We ran vdW-DF3-opt2 on a neutral cadmium vacancy (next to 4 Te) in Cd₂PbSTe₂ (P3m1) (supercell of 24 atoms) and found that its calculated max. energy gap near E_F is 0.935 eV and its calculated HOMO-LUMO gap is 0.000 eV. We ran SevenNet-0 (machine-learned potential) on a neutral Zn-on-Sc antisite (5-fold site) in Sc2Zn2O5 (R3m) (36-atom cell, from the pure elements) and found that its E_form is 5.5 eV. When bismuth-site phosphorus in Bi₂ZnZr₃Hf₃ (P31m) (1/12 substitution) is calculated with DFT-r2SCAN, the cell length a is 7.666 angstrom, the unit-cell edge length c is 3.885 angstrom, the avg. dopant–NN distance (9 neighbors) is 2.893 angstrom and the relative change in volume per atom is -1.319 %. When Ga₂Rh₂Ge (P-3m1) is calculated with MACE-MPA-0 (machine-learned potential) (remark: without LO-TO splitting), the highest optical phonon frequency at Γ is 217 cm⁻¹. When zinc-site copper (site 3 of 6) in Zn₆BeS₄Te₃ (Cm) (1/12 substitution) is calculated with DFT-r2SCAN (remark: doubtful), the net magnetic moment of the simulation cell (spin only) is 0.250 μB and the maximum atom-resolved spin moment is 0.073 μB. When aluminum-site germanium in Al₄Zn₃Ba (P4/mmm) (1/16 substitution) is calculated with DFT-PBEsol, the average DOS within approximately ±0.4 eV of the Fermi level is 0.339 states/eV per atom. When rock-salt ThC (Fm-3m) is calculated with DFT-r2SCAN, the volume is 19 Å³/atom. When a neutral zinc vacancy (6-fold site) in SnZn₄GeO₈ (C2/m) (supercell of 28 atoms) is calculated with DFT (LDA), the net magnetic moment of the simulation cell (spin only) is 0.000 μB and the maximum atom-resolved spin moment is 0.000 μB. When Cu₄ICl₃ (P-43m) is calculated with DFT-PBEsol, the bulk elastic modulus is 59 GPa. We ran r2SCAN+D3(BJ) on a neutral sulfur vacancy (site 6 of 8) in SnTi₂HfS₈ (P3m1) (vs. pure elements, 36 atoms/cell) (remark: doubtful: it includes the strain energy of another functional's geometry) and found that its E_form is 1.9 eV. We ran DFT-r2SCAN on Al₃GaInP₅ (Imm2) (remark: doubtful) and found that its CBM effective mass is 0.34 m0. We ran DFT (LDA) on Au₂Cu₂Pd (C2/m) (remark: doubtful: it includes the strain energy of another functional's geometry) and found that its enthalpy of mixing ΔH_mix from the I4/m end members PdCu₄ and PdAu₄ is -11.67 meV/atom.